[r2SCAN+rVV10 with HSE06 band edges] Ni3Sn4(100)/CaZn2As2(10-11) interface (remark: this method failed a lab check: a barrier's change between two metals on one substrate): electron Schottky barrier = 1.04 eV, hole Schottky barrier = 0.176 eV
[r2SCAN+rVV10 with HSE06 band edges] Ta2Se/SnS2 monolayer (remark: this method failed a lab check: a barrier's change between two contacts, against spectra): electron Schottky barrier = 0.209 eV, hole Schottky barrier = 2.25 eV